Simulation summary

amorphous Zr50N40Ir10; r2SCAN (remark: a learned potential made the glass); density 7.68 g/cm³
glassy (Al2O3)0.613(MgO)0.387; r²SCAN+rVV10 (remark: a learned potential made the glass); density 3.056 g/cm³; Young's modulus 139.756 GPa; mean coordination of the cations 4.516; mean bond length 1.854 Å; formation energy -3.164 eV/atom
melt-quenched amorphous Fe58Nb20Cr11Sc11 (at.%); r2SCAN (remark: a learned potential made the glass); density 7.089 g/cm³; mean coordination 12.64; mean bond length 2.755 Å; formation energy 0.187 eV/atom
glassy Te80Ge20; r²SCAN+rVV10 (remark: a learned potential made the glass); density 5.42 g/cm³
glassy Ge28As29Se13S30 (at.%); r²SCAN+rVV10 (remark: a learned potential made the glass); density 3.935 g/cm³; Young's modulus 26.411 GPa; mean coordination 2.833; mean bond length 2.369 Å; formation energy -0.118 eV/atom
glassy (SiO2)0.862(Ta2O5)0.064(TiO2)0.074; a learned potential; density 2.802 g/cm³; number density 63.908 atoms/nm³; mean coordination of the cations 4.150
glassy In2O3–ZnO (68.1 mol% In2O3, 31.9 mol% ZnO); r²SCAN+rVV10 (remark: a learned potential made the glass); density 6.74 g/cm³
amorphous Hf85La15 oxide; r²SCAN+rVV10 (remark: a learned potential made the glass); density 8.94 g/cm³
amorphous Si20Se52S28; a learned potential; density 2.887 g/cm³; number density 31.239 atoms/nm³; mean coordination 2.405
amorphous Sb29Ge23S24Se24; r²SCAN+rVV10 (remark: a learned potential made the glass); density 4.59 g/cm³
melt-quenched amorphous W61Zr13Ti9Si17 (at.%); r2SCAN (remark: a learned potential made the glass); density 13.3 g/cm³
glassy As13Sb10Se77 (at.%); a learned potential; density 4.469 g/cm³; number density 32.532 atoms/nm³
glassy (SiO2)0.614(CaO)0.169(TiO2)0.159(B2O3)0.058; r²SCAN+rVV10 (remark: a learned potential made the glass; the cells have voids); density 2.51 g/cm³
amorphous As27Ge15Se43Te15; r²SCAN+rVV10 (remark: a learned potential made the glass); density 4.57 g/cm³
melt-quenched amorphous Fe39Co33B28 (at.%); r2SCAN (remark: a learned potential made the glass); density 7.62 g/cm³
glassy Zn–Sn–W–O (22 at.% Zn, 13.4 at.% Sn, 3.9 at.% W and 60.6 at.% O); r²SCAN+rVV10 (remark: a learned potential made the glass); density 6.344 g/cm³; Young's modulus 102.873 GPa; mean coordination of the cations 5.000; mean bond length 2.013 Å; formation energy -1.756 eV/atom